HSE06-D3(BJ)//r2SCAN+rVV10 gives the reaction Cu* + TiF4(g) → [1 Ti in Cu's place, with 3 F adsorbed]* + CuF(g) at a top Cu atom (originally bonded to 1 O) on bare (111) facet of Cu2O (A = 1.24 nm² per surface cell) (remark: not checked against measurements; a state may be metastable; its electronic state is in doubt; the new atom lies far from the old one's site) a reaction energy for the conversion step of 2.46 eV.
DFT-HSE06 gives the vacancy-scandium pair (V(Ga)–Sc(Ga)) in gallium nitride (GaN) (total magnetic moment 3 μB for q = 0 and 2 μB for q = -1) (remark: the spin is unsure; such values missed their lab check) a PL FWHM (0 K, electron capture, initial charge 0) of 0.32 eV and a luminescence band width at 0 K for capture of a hole by the defect with charge -1 of 0.33 eV.